Calculated properties

PET-OMat-S (machine-learned potential) gives Ru3Zn [I4/mmm] a G_Hill of 63.72 GPa, a VRH-averaged elastic modulus E of 175.2 GPa, an elastic constant C11 of 277.6 GPa, an elastic constant C12 of 230.1 GPa, an elastic constant C13 of 189.6 GPa and an elastic constant C33 of 324.8 GPa.